Simulation summary

- beryllium cadmium zinc selenide (BeCd2ZnSe4) (Pm): GGA-PBE V/N 25 Å³ per atom
- Fe2CoPd intermetallic (Pmma): EAM (force field) (remark: doubtful: it relaxed to a cell whose proportions differ from the given one's by over 8%) bulk modulus 179 GPa
- Zn3CdHg2S6 (P1): r²SCAN mean interatomic distance between cadmium and its 4 nearest neighbouring atoms 2.532 Å
- indium gallium aluminum nitride (InGaAlN3) (P21), (100) surface plane, 14.7 Å film: PBE+D3 ionisation energy 5.5 eV
- Cr3Ag2Se6Te (P-62m): GGA-PBEsol calculated density 7.079 g cm⁻³, ⟨dNN⟩ 2.476 Å, unit cell dimension a 5.595 Å, unit cell dimension c 8.422 Å, mean interatomic distance between selenium and its 3 nearest neighbouring atoms 2.402 Å
- PdPb2 (I4/mcm), (101) surface, 6.7 Å film: PET-OMat-S (machine-learned potential) γ_surf 0.5 J/m^2
- SnZr2SiO8 (I-4m2): GGA-PBE E_form -2.7 eV atom⁻¹
- cadmium tin oxide (CdSnO3) (C2/m), (100) surface plane, 11.6 Å film: r²SCAN (remark: doubtful: it includes the strain energy of another functional's geometry) γ_surf 0.9 J/m^2